Calculated properties

G0W0@ωB97X-D3(BJ)//ωB97X-D3(BJ) run on gaseous CrCl3, name: chromium trichloride (remark: not checked against measurements) finished: ionisation energy of occupied level 1, counted from the highest, degenerate levels grouped = 10.9 eV, ionisation energy of occupied level 2, counted from the highest, degenerate levels grouped = 11.4 eV, ionisation energy of occupied level 3, counted from the highest, degenerate levels grouped = 11.8 eV, ionisation energy of occupied level 4, counted from the highest, degenerate levels grouped = 12.5 eV, ionisation energy of occupied level 5, counted from the highest, degenerate levels grouped = 12.7 eV, ionisation energy of occupied level 6, counted from the highest, degenerate levels grouped = 12.8 eV
G0W0@ωB97X-D3(BJ)//ωB97X-D3(BJ) run on gaseous Al2Me6, name: trimethylaluminium dimer finished: ionisation energy of occupied level 1, counted from the highest, degenerate levels grouped = 9.9 eV
G0W0@ωB97X-D3(BJ)//ωB97X-D3(BJ) run on gaseous CdS, name: cadmium monosulfide finished: ionisation energy of occupied level 1, counted from the highest, degenerate levels grouped = 8.2 eV
G0W0@ωB97X-D3(BJ)//ωB97X-D3(BJ) run on gaseous SiCl2(NMe2)2, name: dichlorobis(dimethylamino)silane finished: ionisation energy of occupied level 1, counted from the highest, degenerate levels grouped = 9.2 eV, ionisation energy of occupied level 2, counted from the highest, degenerate levels grouped = 11.4 eV, ionisation energy of occupied level 3, counted from the highest, degenerate levels grouped = 11.7 eV, ionisation energy of occupied level 4, counted from the highest, degenerate levels grouped = 12.1 eV, ionisation energy of occupied level 5, counted from the highest, degenerate levels grouped = 12.9 eV, ionisation energy of occupied level 6, counted from the highest, degenerate levels grouped = 13.4 eV
G0W0@ωB97X-D3(BJ)//ωB97X-D3(BJ) run on gaseous SeEtCl, name: chloro(ethyl)selenium finished: ionisation energy of occupied level 1, counted from the highest, degenerate levels grouped = 8.8 eV, ionisation energy of occupied level 2, counted from the highest, degenerate levels grouped = 11.0 eV, ionisation energy of occupied level 3, counted from the highest, degenerate levels grouped = 12.3 eV, ionisation energy of occupied level 4, counted from the highest, degenerate levels grouped = 12.6 eV, ionisation energy of occupied level 5, counted from the highest, degenerate levels grouped = 13.1 eV, ionisation energy of occupied level 6, counted from the highest, degenerate levels grouped = 13.6 eV
G0W0@ωB97X-D3(BJ)//ωB97X-D3(BJ) run on gaseous MoO2(NEt2), name: (diethylamido)dioxomolybdenum (remark: not checked against measurements) finished: ionisation energy of occupied level 1, counted from the highest, degenerate levels grouped = 8.4 eV, ionisation energy of occupied level 2, counted from the highest, degenerate levels grouped = 9.7 eV, ionisation energy of occupied level 3, counted from the highest, degenerate levels grouped = 10.6 eV, ionisation energy of occupied level 4, counted from the highest, degenerate levels grouped = 11.0 eV, ionisation energy of occupied level 5, counted from the highest, degenerate levels grouped = 11.9 eV, ionisation energy of occupied level 6, counted from the highest, degenerate levels grouped = 12.7 eV
G0W0@ωB97X-D3(BJ)//ωB97X-D3(BJ) run on gaseous Al(NCO), name: (isocyanato)aluminium finished: ionisation energy of occupied level 1, counted from the highest, degenerate levels grouped = 9.4 eV
G0W0@ωB97X-D3(BJ)//ωB97X-D3(BJ) run on gaseous Ni(allyl), name: (allyl)nickel (remark: not checked against measurements) finished: ionisation energy of occupied level 1, counted from the highest, degenerate levels grouped = 6.7 eV, ionisation energy of occupied level 2, counted from the highest, degenerate levels grouped = 7.5 eV, ionisation energy of occupied level 3, counted from the highest, degenerate levels grouped = 7.9 eV, ionisation energy of occupied level 4, counted from the highest, degenerate levels grouped = 7.9 eV, ionisation energy of occupied level 5, counted from the highest, degenerate levels grouped = 8.3 eV, ionisation energy of occupied level 6, counted from the highest, degenerate levels grouped = 8.5 eV
G0W0@ωB97X-D3(BJ)//ωB97X-D3(BJ) run on gaseous InBr2, name: indium dibromide (remark: not checked against measurements) finished: ionisation energy of occupied level 1, counted from the highest, degenerate levels grouped = 8.8 eV, ionisation energy of occupied level 2, counted from the highest, degenerate levels grouped = 10.7 eV, ionisation energy of occupied level 3, counted from the highest, degenerate levels grouped = 11.0 eV, ionisation energy of occupied level 4, counted from the highest, degenerate levels grouped = 11.2 eV, ionisation energy of occupied level 5, counted from the highest, degenerate levels grouped = 11.3 eV, ionisation energy of occupied level 6, counted from the highest, degenerate levels grouped = 12.0 eV
G0W0@ωB97X-D3(BJ)//ωB97X-D3(BJ) run on gaseous ZrI2, name: zirconium diiodide (remark: not checked against measurements) finished: ionisation energy of occupied level 1, counted from the highest, degenerate levels grouped = 7.6 eV, ionisation energy of occupied level 2, counted from the highest, degenerate levels grouped = 7.9 eV, ionisation energy of occupied level 3, counted from the highest, degenerate levels grouped = 10.0 eV, ionisation energy of occupied level 4, counted from the highest, degenerate levels grouped = 10.2 eV, ionisation energy of occupied level 5, counted from the highest, degenerate levels grouped = 10.4 eV, ionisation energy of occupied level 6, counted from the highest, degenerate levels grouped = 11.6 eV
G0W0@ωB97X-D3(BJ)//ωB97X-D3(BJ) run on gaseous Mo(CO)5(PF3), name: pentacarbonyl(trifluorophosphine)molybdenum (remark: not checked against measurements) finished: ionisation energy of occupied level 1, counted from the highest, degenerate levels grouped = 8.5 eV, ionisation energy of occupied level 2, counted from the highest, degenerate levels grouped = 12.5 eV, ionisation energy of occupied level 3, counted from the highest, degenerate levels grouped = 14.0 eV, ionisation energy of occupied level 4, counted from the highest, degenerate levels grouped = 15.2 eV, ionisation energy of occupied level 5, counted from the highest, degenerate levels grouped = 15.6 eV, ionisation energy of occupied level 6, counted from the highest, degenerate levels grouped = 15.9 eV
G0W0@ωB97X-D3(BJ)//ωB97X-D3(BJ) run on gaseous AlCl3(PMe3), name: trichloro(trimethylphosphine)aluminium finished: ionisation energy of occupied level 1, counted from the highest, degenerate levels grouped = 10.4 eV